{"formula": "rutile TiO₂", "sg": "P4₂/mnm", "case": "V_Ti defect, charge -3, spin 1/2, about C1 symmetry, nucleus: Ti with 6 O at 1.75 to 2.14 Å, 1.98 Å from the atom with the most spin", "xc": "hybrid DFT (HSE06)", "remark": "this charge is never the stable one", "principal ⁴⁷Ti hyperfine value (smallest in size) [MHz]": 3.94, "principal ⁴⁷Ti hyperfine value (middle in size) [MHz]": 4.31, "principal ⁴⁷Ti hyperfine value (largest in size) [MHz]": 4.79, "core-polarization part of the isotropic ⁴⁷Ti hyperfine coupling [MHz]": -1.44}